When a neutral In vacancy in InGaAl4Sb6 (space group Pm) (48-atom cell) is calculated with r²SCAN+rVV10, the calculated widest gap near the Fermi level is 0.697 eV and the calculated gap between filled and empty levels is 0.000 eV.